We ran r2SCAN + transition-state theory with a kT/h prefactor on an O vacancy near the interface of SiO2 on the polar faces of 4H-SiC (5.2 Å into the amorphous SiO2 from interface 1, the Si face, (0001), of 4H-SiC against SiO2, total charge 0, reaction: Si-Si + HF → Si-F + H-Si) (remark: one path at one site in one model; not checked against measurements) and found that its log10 of the ZPE-corrected forward rate constant in s⁻¹ at 125 °C is -3.8, its log10 of the ZPE-corrected forward rate constant in s⁻¹ at 400 °C is 3.3, its log10 k_−1 (k_−1 in s⁻¹, reverse step, ZPE-corrected) at 125 °C is -33.8 and its log10 k_−1 (k_−1 in s⁻¹, reverse step, ZPE-corrected) at 400 °C is -14.5.
When a Si dangling bond (backed by three Si, a centre of the Pb family) near the interface of SiO2 on Si(110) (0.9 Å into the Si from interface 1, total charge 0, reaction: Si• + HF → Si-F + H) is calculated with HSE06 + transition-state theory with a kT/h prefactor (remark: one path at one site in one model; the released atom ends up bonded, not free; not checked against measurements), the log10 of the ZPE-corrected forward rate constant in s⁻¹ at 125 °C is 2.5, the log10 of the ZPE-corrected forward rate constant in s⁻¹ at 400 °C is 7.0, the log10 k_−1 (k_−1 in s⁻¹, reverse step, ZPE-corrected) at 125 °C is -1.0 and the log10 k_−1 (k_−1 in s⁻¹, reverse step, ZPE-corrected) at 400 °C is 4.9.